DFT results

The band of the wag of CH2 bonded to C and Mo (mixed with the rock of CH3 bonded to C; one mode per cell) at the reacting site after the step O-MoCl4* + BEt3 → O-MoEtCl3* + BEt2Cl (earlier: MoCl5 binds at O-H and loses Cl as HCl) on (101)-oriented alpha-cristobalite SiO2 with 4.9 Q3 Si-OH surface sites per nm² (cell covering 1.6 square nanometres) was studied in rev-vdW-DF2 (remark: such values missed their lab check in r2SCAN+rVV10; the product may have lower forms), where its harmonic vibrational wavenumber ν̃ equals 1117 1/cm.